Calculations on tetragonal Na2[B(OH)4]Cl (#129) (T = 300 K) with DFT-r2SCAN yield a frequency below which heat is carried in 100 nm grains (90%) of 223 cm-1.